Simulation summary

monoclinic strontium metaniobate, native O interstitial (O$_{\mathrm{i}}$) by HSE06 (remark: further charges may be stable) → (+4/+3) thermodynamic transition level above the valence band edge 0.32 eV, (+4/+3) thermodynamic transition level below the conduction band edge 4.21 eV, (+3/+2) thermodynamic transition level above the valence band edge 0.79 eV, (+3/+2) thermodynamic transition level below the conduction band edge 3.75 eV, (+2/0) thermodynamic transition level above the valence band edge 1.29 eV, (+2/0) thermodynamic transition level below the conduction band edge 3.25 eV
(2 0 $\bar{1}$) ScSe$_2$ surface (C2/m), terminated by Se over ScSe, from the bulk band edges by HSE06 → CBM depth below vacuum 4.78 eV
TiCrGeC (P63/mmc), random alloy by r2SCAN → V/N 12.5 Å3/atom
CaZrV$_2$O$_8$ (I$\bar{4}$m2), antisite Ca on the Zr sublattice (Ca$_{\mathrm{Zr}}$) by HSE06 (remark: further charges may be stable) → (−1/−2) thermodynamic transition level above the valence band edge 0.86 eV, (−1/−2) thermodynamic transition level below the conduction band edge 3.12 eV
bixbyite indium oxide (Ia$\bar{3}$), Al–C defect pair (AlIn–CO) by r2SCAN (remark: Al_In–C_O(+6) may not be converged; C_O(+6) may not be converged) → binding energy for Al$_{\mathrm{In}}^{0}$ + C$_{\mathrm{O}}^{+6}$ -> (Al$_{\mathrm{In}}$–C$_{\mathrm{O}}$)$^{+6}$ (> 0 is attractive) 1.30 eV
KLuS$_2$ (potassium lutetium sulfide) (R$\bar{3}$m), (10$\bar{1}$4) surface, terminated by S over KLu, from the bulk band edges by r2SCAN → CBM depth below vacuum 2.23 eV
half-Heusler TaCoSn, H interstitial (H$_{\mathrm{i}}$) by r2SCAN with HSE06 band edges → (+1/0) thermodynamic transition level above the valence band edge 1.51 eV, (+1/0) thermodynamic transition level below the conduction band edge 0.02 eV
CuAu-ordered GaAlAs2 (P-4m2), Al vacancy by r2SCAN with HSE06 band edges (remark: further charges may be stable) → ZPL energy for hole capture by the -3 charge state 1.15 eV, reorganisation energy λ for hole capture by a centre of charge -3 0.12 eV, mean energy of the phonons coupled to hole capture by a centre of charge -3 27 meV, Huang–Rhys factor (lower bound) for hole capture in the -3 charge state 4.3, classical activation energy for non-radiative capture of a hole by the defect with charge -3 2.30 eV, luminescence peak if a centre of charge -3 captures a hole radiatively 1.03 eV